DFT results

Pd₂Ni (101) surface (Pnma); r2SCAN; surface energy γ: 1.76 J m-2
Ba3MgTe4 (P21/m); r2SCAN; volume per atom: 39.6 Å^3/atom
Ag₅S₃ (C2); r²SCAN+rVV10 (remark: the magnetic order is undecided); largest atom-resolved magnetic moment: 0.07 Bohr magnetons; magnetization: 0.00 T; magnitude of the spin polarisation of the Fermi-level density of states: 18 %
alpha-CF₄; HSE06; computed minimum direct energy gap: 11.86 eV
TiCa₂GeO₆ (P2₁/c); r2SCAN; volume per atom: 10.8 Å^3/atom
Ti₄Cd₂N₃ (P3̄m1); r2SCAN; theoretical density: 6.64 g/cm3; energy relative to competing phases: 20 meV per atom; cohesive energy Ec: 5.28 eV/atom; DOS(EF): 0.55 per eV per atom
Cr₂BiI₃ (C2/m); r²SCAN+rVV10; ΔEf: -0.33 eV/atom
GaThSi (I4₁md), compare: mixture; RPBE; RPBE equilibrium volume: 21.96 Å^3/atom; E_form (GGA-RPBE): -0.570 eV/atom